Computed values

- low-cristobalite SiO2(101) with surface fluorine at an areal density of 4.9 nm⁻², Sn atom (bonded to 4 N) of intact adsorbed Sn(NMe2)4, coverage 0.61 per nm²: r²SCAN+rVV10 smallest bonded Sn–N distance 2.01 Å, Sn-N bond length (max) 2.16 Å, perpendicular height above the outermost heavy atom of the adsorbate-free substrate 2.1 Å